First-principles data

[r2SCAN meta-GGA] ZrPdAg [P63/mmc]: interband imaginary permittivity ε″ at 0.5 eV = 96, interband imaginary permittivity ε″ at 0.75 eV = 56, interband imaginary permittivity ε″ at 1 eV = 30, interband imaginary permittivity ε″ at 1.25 eV = 21, interband imaginary permittivity ε″ at 1.5 eV = 14, interband imaginary permittivity ε″ at 2 eV = 8.6
[r2SCAN meta-GGA] Y2Pd5Ga4 [Fmmm]: interband imaginary permittivity ε″ at 3 eV = 10, interband imaginary permittivity ε″ at 5 eV = 6.3
[r2SCAN meta-GGA] HfTiCAs [P63mc]: interband imaginary permittivity ε″ at 0.5 eV = 23, interband imaginary permittivity ε″ at 0.75 eV = 13, interband imaginary permittivity ε″ at 1 eV = 9.9, interband imaginary permittivity ε″ at 1.25 eV = 13, interband imaginary permittivity ε″ at 1.5 eV = 16, interband imaginary permittivity ε″ at 2 eV = 14
[r2SCAN meta-GGA] YSn2 [Cmmm]: interband imaginary permittivity ε″ at 0.5 eV = 68, interband imaginary permittivity ε″ at 0.75 eV = 58, interband imaginary permittivity ε″ at 1 eV = 43, interband imaginary permittivity ε″ at 1.25 eV = 28, interband imaginary permittivity ε″ at 1.5 eV = 22, interband imaginary permittivity ε″ at 2 eV = 19
[r2SCAN meta-GGA] BaRh3Ge6 [Cmcm]: interband imaginary permittivity ε″ at 0.5 eV = 38, interband imaginary permittivity ε″ at 0.75 eV = 21, interband imaginary permittivity ε″ at 1 eV = 28, interband imaginary permittivity ε″ at 1.25 eV = 22, interband imaginary permittivity ε″ at 1.5 eV = 20, interband imaginary permittivity ε″ at 2 eV = 15
[r2SCAN meta-GGA] Mo2AsP3 [Cm]: interband imaginary permittivity ε″ at 3 eV = 19, interband imaginary permittivity ε″ at 5 eV = 18
[r2SCAN meta-GGA] La3Ni4Ga7 [C2/m]: interband imaginary permittivity ε″ at 0.5 eV = 83, interband imaginary permittivity ε″ at 0.75 eV = 54, interband imaginary permittivity ε″ at 1 eV = 46, interband imaginary permittivity ε″ at 1.25 eV = 37, interband imaginary permittivity ε″ at 1.5 eV = 29, interband imaginary permittivity ε″ at 2 eV = 21
[r2SCAN meta-GGA] NiPtGa4 [P4/mmm]: interband imaginary permittivity ε″ at 3 eV = 15, interband imaginary permittivity ε″ at 5 eV = 5.4
[r2SCAN meta-GGA] HfNi2B4 [Immm]: interband imaginary permittivity ε″ at 0.5 eV = 46, interband imaginary permittivity ε″ at 0.75 eV = 31, interband imaginary permittivity ε″ at 1 eV = 26, interband imaginary permittivity ε″ at 1.25 eV = 23, interband imaginary permittivity ε″ at 1.5 eV = 28, interband imaginary permittivity ε″ at 2 eV = 20
[r2SCAN meta-GGA] Y4AsSe3 [Cmmm]: interband imaginary permittivity ε″ at 0.5 eV = 59, interband imaginary permittivity ε″ at 0.75 eV = 16, interband imaginary permittivity ε″ at 1 eV = 5.5, interband imaginary permittivity ε″ at 1.25 eV = 2.8, interband imaginary permittivity ε″ at 1.5 eV = 2.0, interband imaginary permittivity ε″ at 2 eV = 1.4
[r2SCAN meta-GGA] Y2Pd2Al [Immm]: interband imaginary permittivity ε″ at 3 eV = 5.9, interband imaginary permittivity ε″ at 5 eV = 7.1
[r²SCAN+rVV10] Sr2YZrAs4 [P2/m]: interband imaginary permittivity ε″ at 0.5 eV = 16, interband imaginary permittivity ε″ at 0.75 eV = 15, interband imaginary permittivity ε″ at 1 eV = 11, interband imaginary permittivity ε″ at 1.25 eV = 13, interband imaginary permittivity ε″ at 1.5 eV = 11, interband imaginary permittivity ε″ at 2 eV = 9.4